DFT results

Q: What does harmonic transition-state theory on RPBE//rev-vdW-DF2 give for the reaction Al(CH3CH(CH3)O)* → Al* + CH3CH(CH3)O* on Al-terminated γ-TiAl(110) (remark: the saddle has no imaginary mode on a rigid slab)?
A: The log10 kf(200 °C) in s⁻¹ is 0.1, the log10 kf(300 °C) in s⁻¹ is 2.2, the log10 kf(400 °C) in s⁻¹ is 3.6 and the lg(k_rev/s⁻¹) at 300 °C, site-normalised, unit coverages is 8.4.

Q: What does CCSD(T) with measured sublimation enthalpies and rev-vdW-DF2's formation energy of the solid give for the reaction 2 RuCl4(g) + 7 [Al(CH3)2Cl]2(g) → Ru2Al3(s) + 11 Al(CH3)Cl2(g) + 17 CH3(g)?
A: The reaction enthalpy at 298 K is 20.88 eV.

Q: What does rev-vdW-DF2//r2SCAN+rVV10 give for the reaction Hf(NMe2)4 → C8H23HfN4* + H* (by C-H scission; Hf(NMe2)4 = tetrakis(dimethylamido)hafnium) at a full inhibitor layer of benzaldehyde (bound by benzaldehyde → C7H5O* + ½ H2; 2.0 per nm²) on clean W(110) (1.48 nm² cell) (remark: not checked against measurements)?
A: The ETS relative to the separated reactants is -0.14 eV, the Ea from the adsorbed state is 0.54 eV, the ETS(inhibited) − ETS(uninhibited), each at its best site is 2.90 eV and the ΔE_rxn (separated reactants → adsorbed products) is -1.08 eV.

Task: estimate the PBEsol result for polar Pca2₁ orthorhombic HfO2 (clamped to the polar phase's (101) plane at -2% biaxial strain, in its own lowest orientation) (remark: not checked against measurements).
Answer: energy above the polar Pca2_1 film 0.0 meV per formula unit

Task: estimate the CCSD(T)//ωB97X-D3(BJ) result for the gas-phase dissociative electron attachment e⁻ + Rh(O2CH) → Rh + O2CH⁻ (remark: not checked against measurements; a ground state's spin is unsure; an atom's spin-orbit lowering may be too small).
Answer: thermochemical threshold Eth(0 K) 0.25 eV

Task: estimate the B2GP-PLYP-D3(BJ)//ωB97X-D3(BJ) result for the gas-phase dissociative ionization e⁻ + Sc(MeCp)3 → Sc(MeCp)2 + MeCp⁺ + 2 e⁻ (remark: not checked against measurements; a ground state's spin is unsure).
Answer: thermochemical threshold Eth(0 K) 11.19 eV

Q: What does HSE06 ΔSCF on r2SCAN+rVV10 geometries give for a Si atom (in C3H9Si; bonded to 3 C, and to O of the surface) of the adsorbed product of the step SiMe3(NMe2) → SiMe3* + NMe2* on bixbyite In2O3 exposing an adsorbate-free (111) plane (coverage 0.56 per nm²) (remark: not checked against measurements; the product may have lower forms)?
A: The Si 2p3/2 BE shift relative to gas-phase TMSDMA (Si bonded to N and 3 C) is 0.03 eV.

Task: estimate the transition-state theory on r2SCAN+rVV10 result for Hf(NO3)4 adsorbed on a full inhibitor layer of (dimethylamino)trimethylsilane (bound by SiMe3(NMe2) + H* → SiC3H9* + C2H7N; 2.8 per nm²) on amorphous SiO2 surface bearing 4.1 OH groups per nm² (1.45 nm² cell) (remark: not checked against measurements; one patch of a glass that a learned potential made; the slab has a lower form; with estimated vibrations).
Answer: Ea(molecular desorption, 250 °C) in the Arrhenius rate law 0.61 eV, log10 of the desorption prefactor of the molecularly adsorbed species in s⁻¹ at 250 °C 17.7, lg(k_des/s⁻¹), molecular desorption, T = 150 °C 10.3, lg(k_des/s⁻¹), molecular desorption, T = 250 °C 11.8 and lg(k_des/s⁻¹), molecular desorption, T = 350 °C 12.7